Computed values

NbTi2Si2Ge [P2/m] (+4.5% biaxial strain in the (001) plane, other dimensions held) was studied in PBEsol, where its DOS near EF (about ±0.2 eV) equals 0.604 states/eV per atom, its ΔE vs. the undeformed cell equals 58.06 meV/atom and its average in-plane normal stress (+ tensile, − compressive) equals 12.59 GPa.
Ta5NbN3 [Cm, No. 8] (ε_biax = +2% in the (001) plane) was studied in r²SCAN, where its maximum distance from Ta to its first-shell neighbors equals 2.185 Å and its perpendicular strain ε⊥ along the (001) normal equals -1.601 %.
CoNi2AgAl4 [Pmmm, No. 47] was studied in SCAN, where its DOS near EF (about ±0.2 eV) equals 0.327 states/eV per atom, its spin polarization ratio near the Fermi energy equals -6.13 % and its maximum spin magnetic moment on a single atom equals 1.143 Bohr magnetons.
Within GFN1-xTB (tight binding), a nanosheet of Mo2SSe3 is found to have a conduction-band effective mass of 0.58 mₑ.
VWN2 [Pmm2, No. 25] (ε_biax = +1.6% in the (001) plane) was studied in PBEsol, where its unit-cell edge length a equals 2.789 Å, its unit-cell parameter b equals 2.846 Å, its c-axis lattice parameter equals 4.783 Å, its theoretical density equals 11.49 g/cm³, its mean nearest-neighbor separation equals 2.118 Å and its minimum first-shell coordination distance d_min of V equals 2.112 Å.
PdNiGe2 [Pmn21, No. 31] (biaxially strained by +3.6% in the (001) plane, cell otherwise fixed) was studied in SevenNet-0 (machine-learned potential), where its ΔE vs. the undeformed cell equals 20.14 meV/atom and its average in-plane normal stress (+ tensile, − compressive) equals 4.898 GPa.
In experiments on Mg0.5Zn0.5O (alloy), the band gap is 4.5 eV (film, metastable solid solution). MgZnO2 [P3m1, No. 156] (uniaxially strained by +1.6% along [0001]) was studied in GW (G0W0 from PBE), where its calculated band gap equals 3.36 eV.
Within PBE, MgInSe2I [P2/m] is found to have a calculated band gap of 0.50 eV.
Within r2SCAN+D3(BJ), BiSbSeTe2 [R3m, No. 160] is found to have a ΔEf of -0.27 eV/atom.
Within PBE, Ti2W2C3N [Fmm2, No. 42] is found to have a V/N of 10.5 Å3/atom.
Within PBEsol, tetragonal lanthanum dicarbide ([001] axis strained by +1.6%, remaining dimensions unchanged) (remark: without LO-TO splitting) is found to have a highest optical phonon frequency at Γ of 1638 1/cm.
Within rVV10, cesium fluoride [Fm-3m, No. 225] (using the TlF cell parameters) is found to have a directionally averaged hole effective mass (harmonic mean) of 1.348 mₑ.
Within MACE-MPA-0 (machine-learned potential), InScO3 [P63/mmc, No. 194] (ε_biax = -1% in the (0001) plane) is found to have a ΔE vs. the undeformed cell of 2.658 meV/atom and an average in-plane normal stress (+ tensile, − compressive) of -3.300 GPa.
When Fe0.5Ni0.5 (alloy, Fm-3m) is measured, the saturation moment per atom is 1.56 μB (single crystal, 300 K, disordered, volume magnetization). L10 FeNi was studied in r²SCAN, where its net magnetic moment μ equals 1.71 μB per atom.
Within LDA, Mg3ZnSe4 [Cm, No. 8] is found to have a directionally averaged hole effective mass (harmonic mean) of 0.392 mₑ.
Within PBE, Ba3Ti2SnO9 [Pmm2, No. 25] ([100] axis strained by +1.6%, remaining dimensions unchanged) is found to have a ΔE vs. the undeformed cell of 2.421 meV/atom and a stress along the uniaxial loading direction (positive for tension) of 3.727 GPa.